Computed values

| Compound | Symmetry | Case | Method | Remark | Result |
|---|---|---|---|---|---|
| LiAg7O4 | No. 12 | (100)-plane biaxial strain: +1.5% | SevenNet-l3i5+D3(BJ) (machine-learned potential) | doubtful: it relaxed to a cell whose proportions differ from the given one's by over 8% | volume per atom 17 A^3/atom |
| Ga2NAs | P3m1 | - | DFT-PBE | - | volume per atom 17 A^3/atom |
| SnPtSSe3 | - | sheet | DFT (r2SCAN) | - | theoretical minimum direct energy gap 1.283 eV |
| Ni2AlAs | Pmc21 | +2% biaxial strain in the (100) plane | PW91 | - | D(E) averaged from about 0.2 eV below to about 0.2 eV above E_F 0.406 states/eV per atom; strain energy 4.507 meV atom⁻¹; half-trace of the in-plane stress tensor (compression negative) 2.627 GPa |
| Si8C7Ge | Pm | - | DFT-PBEsol | - | shortest bond length from C to its first coordination sphere 1.853 Å; distance from carbon to the furthest atom in its first coordination sphere 2.010 Å |
| ordered Mg0.5Zn0.5Cl2 | No. 10 | - | PBEsol+D3 | - | theoretical bandgap 4.4 eV |
| GeSiN2O | No. 4 | uniaxial strain ε = -2% along [010] | DFT-PBEsol | doubtful | distance from oxygen to the furthest atom in its first coordination sphere 1.778 Å |
| Ta5WC6 | Cmmm | -0.5% uniaxial strain along [001] | DFT-PBE | doubtful | strain energy 0.772 meV atom⁻¹ |